Task: estimate the MS0 result for Y2CuIn (Fm-3m, #225).
Answer: E_form -0.42 eV/atom